{"compound": "Ba2Ag2ThSe5", "space_group": "C2/m", "method": "r2SCAN+rVV10 shifted to the HSE06 gap", "n (E ∥ a, λ = 589 nm)": 2.74, "refractive index n for 589 nm light polarised normal to (001)": 2.79, "refractive index n_b at 589 nm": 2.84}